{"formula": "VLaO4", "sg": "P4/nbm", "case": "at p = 1.5 GPa", "xc": "HSE06", "remark": "doubtful: it includes the strain energy of another functional's geometry", "enthalpy relative to the I41/amd phase [meV atom⁻¹]": 77.89}